First-principles data

Task: estimate the optPBE-vdW result for rhombohedral potassium bifluoride (KHF2) in R-3m, No. 166.
Answer: calculated energy gap 6.4 eV

Task: estimate the PBEsol result for hexagonal Pd3Ag3Sn2 in P-6m2, No. 187.
Answer: calculated energy gap 0.0 eV